Calculations on Ga substituting for Ge (site 2 of 2) in Ge2Si3C3 (Pm, No. 6) (substituted fraction x = 1/8) with HISS yield a density of states within about 0.4 eV of the Fermi level of 0.105 states/eV per atom.
Calculations on W substituting for vanadium in V2NbC (Cmcm, No. 63) (substituted fraction x = 1/12) with r2SCAN-L yield a density of states within about 0.4 eV of the Fermi level of 0.478 states/eV per atom.
Calculations on N substituting for S (6-fold site) in ZnSc3Ca3S8 (R-3m, No. 166) (substituted fraction x = 1/16) with HSE yield a density of states within about 0.4 eV of the Fermi level of 0.139 states/eV per atom.
With HSE, we obtain for Ga2In4PdLa (P4/mmm, No. 123) a density of states within about 0.4 eV of the Fermi level of 0.245 states/eV per atom.
Calculations on Ti substituting for Fe (15-fold site) in Fe5Si3 (P6_3/mcm, No. 193) (substituted fraction x = 1/20) with GGA-PBEsol yield a density of states within about 0.4 eV of the Fermi level of 0.870 states/eV per atom, a spin polarisation near the Fermi level of -27.59 %, a net spin moment of the cell of 25.01 μB and a largest spin moment on one atom of 1.897 μB.
Calculations on CaIrAl4Si2 (P4/mmm) with r²SCAN yield a density of states within about 0.4 eV of the Fermi level of 0.200 states/eV per atom.
With GGA-PBEsol, we obtain for Zr substituting for vanadium (site 3 of 5) in Mo2V9 (C2/m, No. 12) (5.56% Zr substitution) a density of states within about 0.4 eV of the Fermi level of 1.333 states/eV per atom.
Calculations on Sc2Zr2Fe2Si3Ge (Cm) with DFT-LDA yield a density of states within about 0.4 eV of the Fermi level of 0.719 states/eV per atom.
With GGA-PBEsol, we obtain for GaHf4Si (I422, No. 97) a density of states within about 0.4 eV of the Fermi level of 0.763 states/eV per atom, a shear modulus (Hill average) of 83.58 GPa, a Young's modulus (Hill average) of 208.3 GPa, an elastic constant C11 of 220.1 GPa, an elastic constant C12 of 87.40 GPa and an elastic constant C13 of 92.91 GPa.
Calculations on Ca substituting for Ba in Sn2BaGe2 (I4/mmm, No. 139) (substituted fraction x = 1/5) with GGA-PBEsol yield a density of states within about 0.4 eV of the Fermi level of 0.398 states/eV per atom.
With HSE, we obtain for As substituting for Co (6-fold site) in Hf4Co7Ge6 (Im-3m) (1 in 14) a density of states within about 0.4 eV of the Fermi level of 0.217 states/eV per atom, a spin polarisation near the Fermi level of 8.49 %, a net spin moment of the cell of 20.32 μB and a largest spin moment on one atom of 1.724 μB.
Calculations on a neutral Ge-on-Fe antisite (site 2 of 2) in Fe6AlGe (P-6m2) (24-atom cell) with GGA-PBEsol yield a density of states within about 0.4 eV of the Fermi level of 0.897 states/eV per atom, a spin polarisation near the Fermi level of -27.65 %, a net spin moment of the cell of 32.96 μB and a largest spin moment on one atom of 2.080 μB.
With r²SCAN, we obtain for LaPt2Zn4 (P42/mnm) a density of states within about 0.4 eV of the Fermi level of 0.377 states/eV per atom.
Calculations on In5CoHf (P4/mmm, No. 123) with DFT-LDA yield a density of states within about 0.4 eV of the Fermi level of 0.495 states/eV per atom.
With r²SCAN, we obtain for La2MnPt4Si3 (P-4m2) (remark: not the ground state) a density of states within about 0.4 eV of the Fermi level of 0.546 states/eV per atom, a spin polarisation near the Fermi level of -8.32 % and a largest spin moment on one atom of 4.008 μB.
Calculations on AuPd3Ca2Si4 (P-4m2, No. 115) with OFR2 yield a density of states within about 0.4 eV of the Fermi level of 0.467 states/eV per atom.
Calculations on Zn5Cu4 (I4/mmm, No. 139) with GGA-PBEsol yield a density of states within about 0.4 eV of the Fermi level of 0.237 states/eV per atom.
Calculations on a neutral Al vacancy (site 2 of 3) in NbRuCoAl (P4mm) (48-atom cell) with r²SCAN (remark: not the ground state) yield a density of states within about 0.4 eV of the Fermi level of 0.522 states/eV per atom, a spin polarisation near the Fermi level of 26.25 % and a largest spin moment on one atom of 1.716 μB.
With HSE, we obtain for a neutral C vacancy (site 1 of 2) in Ti2CN (P-1) (24-atom cell) a density of states within about 0.4 eV of the Fermi level of 0.272 states/eV per atom.
Calculations on Ti4HfN4 (I4/m, No. 87) with GGA-PBEsol yield a density of states within about 0.4 eV of the Fermi level of 0.447 states/eV per atom.
With MGGAC, we obtain for the neutral Cr vacancy in ZrTi2CrN4 (I4/mmm, No. 139) (supercell size: 32 atoms) a density of states within about 0.4 eV of the Fermi level of 0.321 states/eV per atom, a spin polarisation near the Fermi level of 3.15 %, a net spin moment of the cell of 8.299 μB and a largest spin moment on one atom of 2.692 μB.
Calculations on Na substituting for Al (site 2 of 2) in D022 niobium trialuminide (I4/mmm, No. 139) (6.67% Na substitution) with r2SCAN-L yield a density of states within about 0.4 eV of the Fermi level of 0.367 states/eV per atom.
Calculations on Al substituting for Ge (site 1 of 2) in ScGe2BiTe5 (R3m, No. 160) (12.5% Al substitution) with r2SCAN+rVV10 yield a density of states within about 0.4 eV of the Fermi level of 0.323 states/eV per atom.
Calculations on In substituting for Zn in Zn4Cu4Hf (I4/mmm, No. 139) (substituted fraction x = 1/12) with GGA-PBEsol yield a density of states within about 0.4 eV of the Fermi level of 0.333 states/eV per atom.